Zn on Sn's site next to Zn on Sn's site in rutile SnO2 in P42/mnm (charge -3, spin 1/2, about Cs symmetry, nucleus: Sn with 6 O at 2.01 to 2.10 Å, 3.69 Å from the atom with the most spin) was studied in DD-PBE0 on HSE06 geometries (remark: the isotropic part lacks core polarization), where its Fermi contact term of the ¹¹⁹Sn hyperfine interaction equals 9.98 MHz and its A_dip(¹¹⁹Sn) (A∥ = A_iso + 2A_dip) equals -0.45 MHz.